{"formula": "non-crystalline In–Ga–Zn oxide with [In]:[Ga]:[Zn] = 5:1:6", "case": "6 Ga atoms, no defects, quench #7", "xc": "r²SCAN with semicore states", "remark": "such values missed their lab check; a learned potential made the glass", "mean size of the quadrupole coupling C_Q of ⁷¹Ga (over all) [MHz]": 13.7}